Calculated properties

compound	theory	result
Fm-3m HfO2(110) on Immm CsS(101), fit 2	r2SCAN+rVV10	work of separation 1.06 J/m²; shortest distance across 2.80 Å; interface dipole 2.82 eV
Ho contact to ZnS (110)	r2SCAN	interface energy -4.70 J/m²